{"formula": "Pb adatom on free-standing graphene with a 21.8° tilt grain boundary of pentagon-heptagon pairs", "case": "where it lands", "xc": "r2SCAN+rVV10", "Bader charge of Pb [e]": 0.48, "shortest Pb-C distance [Å]": 2.60}